DFT results

With LDA, we obtain for In2Ga3Al3N8 (space group R3m) (remark: doubtful: it includes the strain energy of another functional's geometry) a formation enthalpy of -0.65 eV/atom.

Calculations on AlGaInTe3 (space group #8) with r2SCAN+D4 (remark: doubtful: it includes the strain energy of another functional's geometry) yield a formation enthalpy of -0.44 eV/atom.

Calculations on Sn2Se3 (space group Pnma) with r2SCAN+rVV10 (remark: doubtful: it includes the strain energy of another functional's geometry) yield a formation enthalpy of -0.44 eV/atom.

Calculations on SnCuPt4 (space group #12) with PBEsol yield a formation enthalpy of -0.22 eV/atom.

Calculations on Al4NiLaGe2 (space group #166) with r2SCAN yield a formation enthalpy of -0.57 eV/atom.

With rSCAN, we obtain for Ni4RhCoSi6 (space group #139) (remark: doubtful: it includes the strain energy of another functional's geometry) a formation enthalpy of -0.24 eV/atom.

With PBEsol, we obtain for HfZr2CoNi2Al3 (space group Amm2) a formation enthalpy of -0.62 eV/atom.

With MS1, we obtain for SnPt2SSe5 (space group Cm) (remark: doubtful: it includes the strain energy of another functional's geometry) a formation enthalpy of -0.37 eV/atom.

Calculations on Ga2ZnPd2Y (space group #164) with PET-OMat-S (machine-learned potential) yield a formation enthalpy of -0.68 eV/atom.

With r2SCAN, we obtain for SnGeBi2Se5 (space group #8) a formation enthalpy of -0.33 eV/atom.

Calculations on HfCaO3 (space group #148) with HSE06 yield a formation enthalpy of -3.45 eV/atom. As measured, HfCaO3 (Pnma) has a formation enthalpy of -425.1 kcal/mol (298 K).

Calculations on Zn3Cd3S4Se2 (space group #8) with r2SCAN+rVV10 yield a formation enthalpy of -0.86 eV/atom.